Simulation summary

Task: estimate the r2SCAN meta-GGA result for the Zr vacancy on Al-terminated L12 Al3Zr(110) (most stable bulk-truncated termination) (remark: this method missed its lab check on pure metals' adatoms; a lower path may exist).
Answer: migration energy along [001] 2.93 eV and effective diffusion barrier along [001], formation energy plus migration barrier, stoichiometric crystal at 300 °C 4.32 eV

Task: estimate the B3LYP-D4/C-PCM result for the intermediate in the aqueous oxidation of the Si-Si bond of SiH2(OH)-Si(SiH3)(GeH3)2 (a cluster model of SiGe) by peracetic acid (3 further explicit waters, etchant at 1 mol/L, multistep oxidation; at this point: adduct).
Answer: r(Si–Si_leaving) 2.383 Å

Q: What does rev-vdW-DF2//r2SCAN+rVV10 give for atomic N adsorbed on fluorinated monoclinic HfO2(-111), with 18.3 F per nm² (coverage 0.76 per nm²) (remark: not checked against measurements; the surface is metastable, as it has a lower form; a bond of the surface opens)?
A: The E$_{ads}$ (negative for stable adsorption) is -1.11 eV and the energy of adsorption from half an isolated N$_2$ molecule is 4.04 eV.

Q: What does r2SCAN+rVV10 give for the reaction SiH2I2 → SiH2I* + I* at a full inhibitor layer of aniline (bound by aniline → C6H6N* + ½ H2; 5.4 per nm²) on clean Cu(111) surface (supercell area of 1.48 nm²) (remark: not checked against measurements; from a constrained structure, not a true saddle)?
A: The E$_{TS}$ − E(separated reactants) is 3.00 eV and the E$_a$ from the adsorbed state is 3.30 eV.

Task: estimate the PBEsol (partly with r2SCAN force constants) + T-matrix and Boltzmann transport result for Sn at the Al position in B3 aluminum phosphide (+1 charge state, 1 × 10²⁰ defects per cm³, excluding phonon scattering by free carriers) (remark: the same calculation in r2SCAN missed its lab check on dopants that give free carriers; the defect's scattering is probably a little low).
Answer: average inverse phonon lifetime due to defects at 1 THz 0.66 ns⁻¹, average inverse phonon lifetime due to defects at 1.5 THz 5.9 ns⁻¹, average inverse phonon lifetime due to defects at 2 THz 58 ns⁻¹, average inverse phonon lifetime due to defects at 3 THz 98 ns⁻¹, average inverse phonon lifetime due to defects at 4 THz 59 ns⁻¹ and average inverse phonon lifetime due to defects at 6 THz 39 ns⁻¹

Task: estimate the r2SCAN meta-GGA result for an O atom (bonded to 3 In; 3.73 Å from the defect) at an O vacancy holding one H (charge +1; as H on metal; the missing O was bonded to 3 In; nearest metals In at 2.0 Å, In at 2.0 Å, In at 2.2 Å, Ga at 3.5 Å and Zn at 3.7 Å) in amorphous phase of In-Ga-Zn-O with 3:1:2 cation stoichiometry (remark: such values missed their lab check; a learned potential made the glass).
Answer: NQCC C_Q for ¹⁷O 3.98 MHz and asymmetry parameter η of the electric field gradient tensor 0.63

Task: estimate the r2SCAN meta-GGA result for an adsorbed Ru atom on Ru/Si-terminated RuSi(211) (CsCl structure) (surface reconstruction not considered) (remark: not checked against measurements; its lowest form is Ru on Si's site plus Si adatom; a lower path may exist; may include the magnetism of the slab's underside; uses lower magnetic states in which it wasn't relaxed; this ideal face wouldn't be stable in equilibrium).
Answer: harmonic TST attempt frequency for the hop across [01-1] 190 THz and imaginary frequency of the transition state across [01-1] (absolute value) 1.9 THz

Q: What does r2SCAN meta-GGA give for Cu at the fcc Rh Σ9 (221)[1-10] symmetric tilt GB (energetically preferred site, 0.87 nm² of boundary area per solute atom)?
A: The nearest Rh neighbour distance from the Cu solute is 2.61 Å, the Bader charge on the Cu solute atom is 0.24 e and the volume of the Voronoi polyhedron around the Cu solute is 13.4 Å³.

Q: What does r2SCAN+rVV10 give for the reaction Ru(EtCp)* + H2 → RuH* + EtCpH on methylated amorphous SiO2 (a model of SiOCH), with 2.8 Si-CH3 and 1.4 OH per nm², carrying the product of O-H* + Ru(EtCp)(dmpd) → O-Ru(EtCp)* + Hdmpd (1.45 nm² cell) (remark: not checked against measurements; one patch of a glass that a learned potential made; the precursor's own reaction is doubtful; the slab may have a lower form)?
A: The ΔE$_{rxn}$ (separated reactants → separated products, surface annealed) is 2.91 eV.

Task: estimate the HSE06 hybrid DFT result for a pair made of H at an interstitial site and H at an interstitial site in 3C-silicon carbide (lowest formation energy configuration for each q) (remark: not checked against measurements).
Answer: lowest principal value of the force dipole tensor at defect charge q = 0 (positive when it dilates the crystal) 7.3 eV, P$_2$ (q = 0), elastic dipole tensor eigenvalue with P$_1$ ≤ P$_2$ ≤ P$_3$ (positive for expansion) 8.5 eV and largest principal value of the elastic dipole tensor in charge state 0 (positive for lattice expansion) 19.8 eV

Q: What does rev-vdW-DF2 give for subsurface interstitial O under the stepped Ir(211) surface (the most weakly bound atom of an adsorbed layer of 9.6 O atoms/nm² (7 per cell), with the others left on the surface, most stable site 2.15 to 4.3 Å deep)?
A: The lowest of the three vibrational frequencies of O (host atoms fixed) is 624 cm⁻¹, the frequency ν of the second stiffest of the three localized O modes with the host held fixed is 626 cm⁻¹ and the ν$_{max}$(O) (highest of 3 modes, fixed host) is 631 cm⁻¹.

Task: estimate the HSE06 on r2SCAN+rVV10 geometries result for w-GaN:In with In at 25% of cation sites (relaxed lattice parameters and positions (zero stress), one Ga$_{36}$In$_{12}$N$_{48}$ SQS, no configurational averaging) (remark: this method missed its lab check).
Answer: calculated band gap E$_g$ (counting any defect levels) 2.37 eV

Task: estimate the binary-encounter-Bethe (BEB) theory on Hartree-Fock orbitals with an ωB97M-V threshold result for gaseous PCl2(SH) (name: dichloro(sulfanyl)phosphine) (remark: not checked against measurements).
Answer: electron-impact total ionization cross section (TICS) at 70 eV 13.0 Å², electron-impact total ionization cross section (TICS) at 100 eV 12.3 Å², electron-impact total ionization cross section (TICS) at 200 eV 9.39 Å², electron-impact total ionization cross section (TICS) at 500 eV 5.32 Å² and electron-impact total ionization cross section (TICS) at 1000 eV 3.17 Å²

Task: estimate the transition-state theory on HSE06-D3(BJ)//r2SCAN+rVV10 with a ωB97M-V cluster correction result for the etch step (*Si)SiF3 + HF(g) → *SiH + SiF4(g) (HF breaking the last Si-Si back bond; once the site has reacted with 2 F2) on F/Si(110) at a coverage of one F on every top-layer Si atom (in-plane cell area of 1.25 nm²) (remark: r2SCAN+rVV10 missed its lab check on barriers; a higher saddle may lie on the way; a lower path may exist).
Answer: log₁₀[r(1 Torr, 25 °C)/s⁻¹] for reaction from the gas phase (r per free site) -26.2, log₁₀[r(1 Torr, 250 °C)/s⁻¹] for reaction from the gas phase (r per free site) -13.9, log₁₀[r(1 Torr, 600 °C)/s⁻¹] for reaction from the gas phase (r per free site) -7.3 and log10 of the forward rate constant (s⁻¹) at 25 °C, starting from the adsorbed reactant -19.4

Task: estimate the r2SCAN+rVV10 result for a C atom (bonded to H and 2 C, and to Ni of the surface) of intact adsorbed thiophene on bare NiSi(010), in the setting Pnma, whose b is the shortest axis (coverage 0.89 per nm²) (remark: the thin slab distorts; the surface is metastable, as it has a lower form).
Answer: bond distance R(C–H) 1.08 Å, minimum C–C bond length 1.39 Å, longest C-C bond distance 1.51 Å, length of the C-Ni bond to the substrate 2.11 Å and height h above the top non-H atom of the adsorbate-free slab 2.1 Å

Task: estimate the ωB97M(2) with measured sublimation enthalpies and rev-vdW-DF2's formation energy of the solid result for the reaction NiCp(NO)(g) + 4 Al(CH3)3(g) → NiAl3(s) + AlCp(g) + HCN(g) + CO(g) + 5/2 H2(g) + 10 CH3(g) (remark: the same calculation in ωB97M-V missed its lab check).
Answer: enthalpy of reaction at 298 K 17.61 eV